First-principles data

CoPt2Ni (space group Pmmm) was studied in revPBE, where its computed band gap equals 0.00 eV.

Within DFT-PBE, Mo3VP4 (space group Pmm2) (ε = +3% along [001], all other strain components zero) is found to have a density of states within about 0.2 eV of the Fermi level of 0.590 states/eV per atom, an energy relative to the unstrained cell of 11.72 meV/atom and a uniaxial stress, positive in tension of 8.617 GPa.

Within DFT-PBE, GaAl2PAs2 (space group P3m1) (+0.75% uniaxial strain along [0001]) is found to have a lowest optical phonon at the zone centre (negative if imaginary) of 64.05 cm⁻¹.

Within DFT-PBE, Pd2BaPAs (space group P4mm) is found to have a density of states within about 0.2 eV of the Fermi level of 0.314 states/eV per atom, a shear modulus (Hill average) of 27.64 GPa, a Young's modulus (Hill average) of 71.61 GPa, an elastic constant C11 of 128.5 GPa, an elastic constant C12 of 27.74 GPa and an elastic constant C13 of 37.07 GPa.

Within DFT-PBE, BaMnCoAs2 (space group I-4m2) (remark: doubtful) is found to have a lattice constant a of 3.978 Å, a lattice constant c of 13.15 Å, a density of 6.399 g/cm³ and a mean distance to the nearest neighbour of 2.606 Å.

Within MACE-MPA-0 (machine-learned potential), SnZrSrBaO6 (space group F-43m) ((001)-plane biaxial strain: +1.6%) is found to have an energy relative to the unstrained cell of 6.820 meV/atom and a mean in-plane stress, positive in tension of 4.506 GPa.

Na2Mn2CS (space group P4mm) was studied in SevenNet-l3i5 (machine-learned potential) (remark: doubtful: it relaxed to a cell whose proportions differ from the given one's by over 8%), where its bulk modulus equals 25 GPa.

Within DFT-PBE, CoFePb2O6 (space group Fm-3m) (12 GPa) is found to have a computed band gap of 0.00 eV.

Within PBE+U, GeSnO4 (space group Cmmm) is found to have a computed smallest direct gap of 0.784 eV.

ZrHf2S4Se2 (space group P3m1) (+1% biaxial strain in the (0001) plane, other dimensions held) was studied in PBE+D3(BJ), where its mean distance to the nearest neighbour equals 2.582 Å, its shortest distance from Hf to its first shell of neighbours equals 2.545 Å and its longest distance from Hf to its first shell of neighbours equals 2.679 Å.

Within DFT-PBEsol, ScGa2AlO6 (space group R3) (+2.4% uniaxial strain along [0001], other dimensions held) is found to have a mean distance to the nearest neighbour of 1.935 Å, a shortest distance from Sc to its first shell of neighbours of 2.038 Å and a longest distance from Sc to its first shell of neighbours of 2.190 Å.

Within PET-OMat-S (machine-learned potential), CoNi3Ge2Si2 (space group Pm) (-0.8% biaxial strain in the (010) plane) is found to have a volume of 12.7 Å³/atom.

Within r²SCAN+rVV10, GaInSe2Te (space group R3m) is found to have a density of states within about 0.2 eV of the Fermi level of 0.203 states/eV per atom.

Al3Ag2 (space group P-3m1) was studied in WC, where its density of states within about 0.2 eV of the Fermi level equals 0.357 states/eV per atom.

Within DFT-r2SCAN, NbVCN (space group R3m) is found to have a density of states within about 0.2 eV of the Fermi level of 0.424 states/eV per atom and a mean Fermi velocity of 4.511 10⁵ m/s.

Sc2Zn2CdO6 (space group R3m) was studied in MACE-MPA-0+D3(BJ) (machine-learned potential), where its volume equals 13.0 Å³/atom.

Within GW (G0W0@PBE), Sb2Se2Te (space group R3m) (+2% biaxial strain in the (0001) plane) (remark: doubtful: the step to a band edge, which was taken from another method's bands, may not hold here) is found to have a computed band gap of 0.15 eV.

Within PET-OMat-S (machine-learned potential), FeCoPtNi (space group Pmmm) is found to have a lowest optical phonon at the zone centre (negative if imaginary) of 129.4 cm⁻¹.

Within DFT-PBE, AlGa2P2Sb (space group P3m1) is found to have a density of 4.061 g/cm³, a mean distance to the nearest neighbour of 2.430 Å, a lattice constant a of 4.065 Å, a lattice constant c of 10.00 Å and a mean distance from the Sb site to its 4 nearest neighbours of 2.610 Å.

Within HSE03, PtHfS4 (space group P2/m) ((100)-plane biaxial strain: -0.75%) is found to have a computed smallest direct gap of 1.648 eV.

Within optB88-vdW, NiZr3Si4 (space group Pm) (7.5 GPa) is found to have a density of states at the Fermi level of 0.597 states/eV per atom.

Fe7Co (space group Im-3m) was studied in LAK (remark: doubtful), where its volume equals 12.4 Å³/atom.

Within PBE+D3(BJ), W2S3Se (space group P3m1) is found to have a computed smallest direct gap of 1.440 eV.

Within DFT-r2SCAN, Al8Mn4La (space group I4/mmm) is found to have a computed band gap of 0.00 eV.